Calculated properties

## SrYIr4 (F-43m), in the unit cell of CaYIr4
N12-SX results
calculated band gap: 0.00 eV

## Mg2Cd2Zn2TeSe5 (Pm)
HSE06 results
calculated band gap: 1.85 eV

## Si4C3Ge (P-43m), (001) biaxial strain, ε = -3%
HSE06 results
calculated band gap: 0.00 eV

## orthorhombic Cu2GeSe3
optB88-vdW results
calculated band gap: 0.00 eV
measured: band gap = 0.78 eV (direct)